First-principles data

HSE06 gives a (010) slab of Ga₂O₇Ti₂ in P2₁/c (14.7-Å-thick slab) an ionization energy of 8.39 eV.
r²SCAN+rVV10 gives the (001) surface of YSc2N3 in P4/nmm (13.8 Å film) an ionization energy of 2.90 eV.